Simulation summary

compound, symmetry, system, theory, substitutional energy [eV]
ZnTiNb2O8 (zinc titanium niobium oxide), "P2, monoclinic", "substitutional aluminum impurity at the zinc site (Al_Zn), 1/4 substitution", PBEsol, -2.84